DFT results

Crystal	Space group	System	Functional	Formation energy [eV atom⁻¹]	experimental value
Ca2CoNiSi6	Amm2	-	DFT-r2SCAN	-0.46	-
MoReCl7	Cmc2_1	-	r2SCAN+U+rVV10	-0.96	-
Bi2Sn5Te4Se4	P-3m1	-	r2SCAN+rVV10	-0.36	-
TiTaSi4	P6_222	-	DFT-r2SCAN	-0.51	-
Ti2Co5Be3	R-3m	-	DFT-r2SCAN	-0.28	-
Ti2TcOs	Fm-3m	-	DFT-r2SCAN	-0.70	-
VBr2	P312	-	r2SCAN+rVV10	-1.22	VBr2 (CdI2 type, P-3m1): formation enthalpy = -83 kcal/mol (298 K)
K2OsO4	Amm2	-	DFT-r2SCAN	-1.57	-
scheelite-type SmVO4	-	-	DFT-r2SCAN	-3.27	-
SnOsSe	Pmn2_1	no spin	DFT-r2SCAN	-0.09	-
Cs2CuSb	Cmcm	-	r2SCAN+rVV10	-0.42	-
SrPbAu4S4	C2	-	optB86b-vdW	-0.58	-
YRu3Be2	P6/mmm	-	DFT (LDA)	-0.15	-
Pb2ScOsO6	C2/m	-	r2SCAN+rVV10	-1.94	-
SrLa2Cu2O6	I4/mmm	-	DFT-r2SCAN	-2.53	-
VBO4	I-4	-	DFT-r2SCAN	-2.49	-
ZrTaAlB6	P-6m2	-	DFT-r2SCAN	-0.57	-
P4S5	P1	-	r2SCAN+D4	-0.17	P4S5 (P21): formation enthalpy = -72.8 kcal/mol, or -0.351 eV/atom (298 K)
ScCu3P2	P-3m1	-	DFT-r2SCAN	-0.56	-
ScZn12	I4/mmm	-	DFT-PBE	-0.13	-
Ba2YInSe5	P-1	-	r2SCAN+rVV10	-1.91	-
H2SO4	C2/c	-	DFT-r2SCAN	-1.19	H2SO4 (phase not stated): formation enthalpy = -193.1 kcal/mol (from rhombic sulfur and gaseous elements)
VCoGa8	Pm-3m	-	DFT-r2SCAN	-0.18	-
Na3Cr4O12	C2	-	r2SCAN+U	-1.92	-